Calculated properties

rev-vdW-DF2 gives the reaction 1/2 [NiCl2]2(g) + 3/2 SiH4(g) → NiSi(s) + 1/2 SiCl4(g) + 3 H2(g) (remark: this method missed its lab check, putting depositions too far uphill) a reaction energy without zero-point or thermal corrections of -3.68 eV, a Gibbs free energy change at 200 °C for gaseous reactants and products each at 1 bar of -4.23 eV, a Gibbs free energy change at 300 °C for gaseous reactants and products each at 1 bar of -4.33 eV and a Gibbs free energy change at 400 °C for gaseous reactants and products each at 1 bar of -4.43 eV.
optB88-vdW//rev-vdW-DF2 predicts that the reaction Mo(CH2CHCH2)Cp(CO)2(g) + 18 N2O(g) → Mo(s) + 10 CO2(g) + 5 H2(g) + 18 N2(g) (remark: this method missed its lab check, putting depositions too far uphill) has a reaction energy without zero-point or thermal corrections of -42.95 eV, a Gibbs free energy change at 200 °C for gaseous reactants and products each at 1 bar of -53.83 eV, a Gibbs free energy change at 300 °C for gaseous reactants and products each at 1 bar of -55.76 eV and a Gibbs free energy change at 400 °C for gaseous reactants and products each at 1 bar of -57.72 eV.
optB88-vdW//rev-vdW-DF2 gives the reaction Ru(CO)4(g) + 3 [AlH(CH3)2]2(g) → RuAl6(s) + 4 CO(g) + 3 H2(g) + 12 CH3(g) (remark: this method missed its lab check, putting depositions too far uphill) a reaction energy without zero-point or thermal corrections of 23.60 eV, a Gibbs free energy change at 200 °C for gaseous reactants and products each at 1 bar of 12.64 eV, a Gibbs free energy change at 300 °C for gaseous reactants and products each at 1 bar of 10.65 eV and a Gibbs free energy change at 400 °C for gaseous reactants and products each at 1 bar of 8.69 eV.
RPBE//rev-vdW-DF2 predicts that the reaction 2/3 Ru3(CO)12(g) + Si3H8(g) → Ru2Si3(s) + 8 CO(g) + 4 H2(g) (remark: this method missed its lab check, putting depositions too far uphill) has a reaction energy without zero-point or thermal corrections of 2.31 eV, a Gibbs free energy change at 200 °C for gaseous reactants and products each at 1 bar of -4.72 eV, a Gibbs free energy change at 300 °C for gaseous reactants and products each at 1 bar of -6.04 eV and a Gibbs free energy change at 400 °C for gaseous reactants and products each at 1 bar of -7.35 eV.
RPBE//rev-vdW-DF2 predicts that the reaction Ti(C6H6)2(g) + 3 Al(CH3)3(g) + 9/2 H2(g) → Al3Ti(s) + 2 C6H6(g) + 9 CH4(g) (remark: this method missed its lab check, putting depositions too far uphill) has a reaction energy without zero-point or thermal corrections of -8.33 eV, a Gibbs free energy change at 200 °C for gaseous reactants and products each at 1 bar of -8.15 eV, a Gibbs free energy change at 300 °C for gaseous reactants and products each at 1 bar of -8.28 eV and a Gibbs free energy change at 400 °C for gaseous reactants and products each at 1 bar of -8.37 eV.
optB88-vdW//rev-vdW-DF2 predicts that the reaction 1/2 [Cu(iPr-amd)]2(g) + 3 AlH3(N(CH3)3)(g) → CuAl2(s) + AlH2(iPr-amd)(g) + 3 N(CH3)3(g) + 7/2 H2(g) (iPr-amd: N,N'-diisopropylacetamidinate) (remark: this method missed its lab check, putting depositions too far uphill) has a reaction energy without zero-point or thermal corrections of -1.12 eV, a Gibbs free energy change at 200 °C for gaseous reactants and products each at 1 bar of -3.78 eV, a Gibbs free energy change at 300 °C for gaseous reactants and products each at 1 bar of -4.29 eV and a Gibbs free energy change at 400 °C for gaseous reactants and products each at 1 bar of -4.81 eV.
r2SCAN+rVV10//rev-vdW-DF2 gives the reaction Ni(PF₃)₄(g) + 2 SiH₄(g) → NiSi₂(s) + 4 PF₃(g) + 4 H₂(g) (remark: this method missed its lab check, putting depositions too far uphill) a reaction energy without zero-point or thermal corrections of 1.21 eV, a Gibbs free energy change at 200 °C for gaseous reactants and products each at 1 bar of -2.33 eV, a Gibbs free energy change at 300 °C for gaseous reactants and products each at 1 bar of -2.99 eV and a Gibbs free energy change at 400 °C for gaseous reactants and products each at 1 bar of -3.65 eV.
r2SCAN+rVV10//rev-vdW-DF2 predicts that the reaction Ru(CH2CHCHCH2)(PhEt)(g) + 24 O3(g) → Ru(s) + 12 CO2(g) + 8 H2(g) + 24 O2(g) (PhEt: ethylbenzene) (remark: this method missed its lab check, putting depositions too far uphill) has a reaction energy without zero-point or thermal corrections of -89.64 eV, a Gibbs free energy change at 200 °C for gaseous reactants and products each at 1 bar of -102.92 eV, a Gibbs free energy change at 300 °C for gaseous reactants and products each at 1 bar of -105.48 eV and a Gibbs free energy change at 400 °C for gaseous reactants and products each at 1 bar of -108.02 eV.
optB88-vdW//rev-vdW-DF2 gives the reaction Ir(acac)3(g) + 9/2 H2(g) → Ir(s) + 3 CH3CHCH2(g) + 3 CH2CO(g) + 3 H2O(g) (acac: acetylacetonate) (remark: this method missed its lab check, putting depositions too far uphill) a reaction energy without zero-point or thermal corrections of 3.06 eV, a Gibbs free energy change at 200 °C for gaseous reactants and products each at 1 bar of -0.52 eV, a Gibbs free energy change at 300 °C for gaseous reactants and products each at 1 bar of -1.31 eV and a Gibbs free energy change at 400 °C for gaseous reactants and products each at 1 bar of -2.07 eV.
RPBE//rev-vdW-DF2 predicts that the reaction 2 Ni(dmap)2(g) + 2 Si2Cl6(g) → Ni2Si(s) + 4 CH3N(CH3)CH2C(CH3)O(g) + 3 SiCl4(g) + 2 H2(g) (dmap: 1-dimethylamino-2-propoxide) (remark: this method missed its lab check, putting depositions too far uphill) has a reaction energy without zero-point or thermal corrections of -1.45 eV, a Gibbs free energy change at 200 °C for gaseous reactants and products each at 1 bar of -6.47 eV, a Gibbs free energy change at 300 °C for gaseous reactants and products each at 1 bar of -7.37 eV and a Gibbs free energy change at 400 °C for gaseous reactants and products each at 1 bar of -8.26 eV.
optB88-vdW//rev-vdW-DF2 predicts that the reaction 3 Mo(C6H6)2(g) + 1/3 Si3H8(g) → Mo3Si(s) + 6 C6H6(g) + 4/3 H2(g) (remark: this method missed its lab check, putting depositions too far uphill) has a reaction energy without zero-point or thermal corrections of -6.05 eV, a Gibbs free energy change at 200 °C for gaseous reactants and products each at 1 bar of -8.83 eV, a Gibbs free energy change at 300 °C for gaseous reactants and products each at 1 bar of -9.40 eV and a Gibbs free energy change at 400 °C for gaseous reactants and products each at 1 bar of -9.97 eV.
r2SCAN+rVV10//rev-vdW-DF2 gives the reaction 2 Co(CH2CHCH2)(CO)3(g) + 1/2 Si2Cl6(g) + 5/2 H2(g) → Co2Si(s) + 3/2 CH3CHCH2(g) + 3/4 C2H4(g) + 6 CO(g) + 3 HCl(g) (remark: this method missed its lab check, putting depositions too far uphill) a reaction energy without zero-point or thermal corrections of 5.51 eV, a Gibbs free energy change at 200 °C for gaseous reactants and products each at 1 bar of 0.81 eV, a Gibbs free energy change at 300 °C for gaseous reactants and products each at 1 bar of -0.12 eV and a Gibbs free energy change at 400 °C for gaseous reactants and products each at 1 bar of -1.04 eV.